Crystal, Space group, Case, Functional, Remark, Result
(100)-oriented InBiS3 surface, "P21/m, #11", S termination above InS, r2SCAN+rVV10, -, surface energy 0.36 J/m²
wurtzite-stannite HgCu2SiS4, -, Mg(Cu), HSE06, further charges may be stable, transition level above valence band (+1/0) 1.62 eV; transition level below conduction band (+1/0) 0.02 eV
SrLi2GeS4, "I-42m, #121", Eu(Sr), r2SCAN with HSE06 band edges, -, transition level above valence band (+1/0) 0.76 eV; transition level below conduction band (+1/0) 2.48 eV
(10-11)-oriented Al4Zr5 surface, "P63/mcm, #193", a half layer of ZrAl termination above Zr, r2SCAN, -, tensile surface stress averaged over directions 1.6 N/m
Ba3Hf2S7, I4/mmm, "(101) surface, ending in half a plane of Ba over S, from the bulk band edges", r2SCAN+rVV10, -, ionization potential 4.63 eV
alpha-Ge3N4, -, "O(N), Wyckoff position 6c at (0.0, 0.68, 0.04), chemical potentials set by the host's decomposition phases", r2SCAN with HSE06 band edges, -, formation energy with Fermi level in mid gap 0.61 eV
SrMg3SiN4, I41/a, "C on N's site, site 16f at 0.05 0.08 0.2", HSE06, -, transition level above valence band (+1/0) 0.83 eV; transition level below conduction band (+1/0) 2.93 eV; transition level above valence band (0/-1) 1.47 eV; transition level below conduction band (0/-1) 2.29 eV
C12H16CaK2N12O16, C2/m, "F on O's site, site 4i at 0.11 0 0.33", r2SCAN+rVV10 with HSE06 band edges, -, transition level above valence band (+1/-1) 4.10 eV; transition level below conduction band (+1/-1) 2.10 eV